Simulation summary

Formula & Case & Method & Minimum bond length from adsorbed-species carbon to surface ruthenium [Å] & Minimum bond length from adsorbed-species hydrogen to surface ruthenium [Å] & Minimum bond length from adsorbed-species oxygen to surface ruthenium [Å] & Longest intra-adsorbate C-H bond length [Å] & Internal C-O bond length of the adsorbate [Å] & Internal O-H bond length of the adsorbate [Å] \\
\hline
CH2OH adsorbed on the (0001) face of ruthenium with an existing adlayer of 1.9 EtCp/nm² & in-plane cell area 1.59 nm² & rev-vdW-DF2 & 2.14 & 1.95 & 2.30 & 1.16 & 1.48 & 0.98 \\